First-principles data

- CoSi2 (Fm-3m), interstitial Nb next to a vacancy of Co, in a hole beside the vacant site: RPBE (remark: not checked against measurements) formation energy relative to that of off-center Nb on Co's site -0.28 eV, formation energy relative to that of Nb's most stable site (extreme Co-rich limit, where a native defect costs no energy) 1.45 eV, formation energy relative to that of Nb's most stable site (extreme Si-rich limit, where a native defect costs no energy) 0.55 eV, formation energy relative to that of Nb's most stable site (chemical potentials midway between their two extremes) 1.00 eV